{"formula": "BaZnGaF7", "sg": "P2_1/c", "case": "Al dopant on a Zn site (Al_Zn), at the chemical potential limit most favorable to the defect", "xc": "r2SCAN with HSE06 band edges", "formation energy with Fermi level at valence band top (charge +1) [eV]": -4.86, "formation energy with Fermi level at valence band top (charge 0) [eV]": 1.16, "formation energy with Fermi level at valence band top (charge -1) [eV]": 8.24}